RPBE//rev-vdW-DF2 predicts that the reaction HfCp2(NH)* → HfCp2* + NH* on Hf/N-terminated HfN(100) (remark: this method puts whole depositions too far uphill; an adsorbate's ring lies on the surface, and has nearly left its metal) has a reaction energy with each species adsorbed separately of 1.20 eV.

r²SCAN+rVV10 gives the reaction SnCl3* + H* → SnCl2* + HCl(g) (elimination from an adsorbed fragment; the group's Cl leaves with the other site's H) at the two atoms of one dimer (Ge-SnCl3 and Ge-H) on otherwise H-covered Ge(001)-2×1 (2.56 nm² cell) (remark: not checked against measurements; the surface rearranged as it relaxed) a ΔE_rxn (separated products, best site found) of 1.25 eV.